Relaxed structures from a DFT study of these cases:
- solid Fe(C7H5Cl2)(C5H5) (C7H5Cl2 has SMILES ClC(Cl)=C[c-]1cccc1); molecular crystal
- gaseous Fe(C7H5Cl2)(C5H5) (C7H5Cl2 has SMILES ClC(Cl)=C[c-]1cccc1)

They can include metastable forms, forms that only their symmetry keeps from distorting, and reference structures, such as a clean host or a free molecule. Many lattices were held, and may come from another functional.

The crystal (Fe(C7H5Cl2)(C5H5)), relaxed in rev-vdW-DF2 with the lattice free:
{"group": "P2_1/c", "cell": {"a": 14.089, "b": 7.393, "c": 10.852, "beta": 107.99}, "sites": [["C", "4e", 0.1039, 0.6146, 0.4364], ["C", "4e", 0.1993, 0.5637, 0.4925], ["C", "4e", 0.2269, 0.185, 0.2868], ["C", "4e", 0.2343, 0.0634, 0.3922], ["C", "4e", 0.2663, 0.7389, 0.2047], ["C", "4e", 0.2738, 0.6359, 0.6057], ["C", "4e", 0.3248, 0.2468, 0.8001], ["C", "4e", 0.3369, 0.056, 0.4707], ["C", "4e", 0.3642, 0.7148, 0.2947], ["C", "4e", 0.3776, 0.5819, 0.6387], ["C", "4e", 0.3932, 0.1738, 0.4141], ["C", "4e", 0.4328, 0.6754, 0.7538], ["Cl", "4e", 0.0315, 0.5144, 0.2945], ["Cl", "4e", 0.0431, 0.7186, 0.9942], ["Fe", "4e", 0.323, 0.5208, 0.7856], ["H", "4e", 0.1593, 0.2153, 0.208], ["H", "4e", 0.1734, 0.5136, 0.9084], ["H", "4e", 0.1984, 0.6761, 0.2118], ["H", "4e", 0.2252, 0.0459, 0.9428], ["H", "4e", 0.3432, 0.1538, 0.7333], ["H", "4e", 0.3668, 0.5301, 0.0554], ["H", "4e", 0.3824, 0.6311, 0.3814], ["H", "4e", 0.4069, 0.0165, 0.0849], ["H", "4e", 0.4737, 0.194, 0.4486], ["H", "4e", 0.4878, 0.1623, 0.6963]]}

A free molecule (12 C, 2 Cl, 1 Fe and 10 H atoms), relaxed in rev-vdW-DF2:
25
pbc="F F F"
H -2.106 -2.035 -0.538
H 0.874 -2.143 0.97
H 1.799 -1.793 -1.556
H 1.44 0.093 2.388
H 2.917 0.673 -1.704
H 2.698 1.839 0.734
H -0.116 3.092 -0.136
H 0.056 1.901 -2.566
H -1.346 1.393 1.556
H -1.085 -0.553 -2.372
Cl -2.824 -0.504 2.738
Cl -3.341 -3.133 1.652
C -2.678 -1.557 1.382
C -2.102 -1.235 0.209
C 1.409 -1.27 0.599
C 1.887 -1.081 -0.739
C 1.7 -0.085 1.347
C 2.479 0.222 -0.816
C 2.363 0.838 0.472
C -0.501 2.108 -0.395
C -0.408 1.479 -1.678
C -1.153 1.207 0.505
C -1.003 0.185 -1.575
C -1.486 0.003 -0.222
Fe 0.525 0.356 -0.257
